Computed values

Formula & Symmetry & Method & Remark & ΔE$_{mix}$ vs. P4/nmm ScNbSi and P4/nmm ScVSi [meV per atom] \\
\hline
Sc$_4$NbV$_3$Si$_4$ & No. 121 & MACE-MPA-0 (machine-learned potential) & doubtful: the cell and its end members may not have kept one structure & -6.400 \\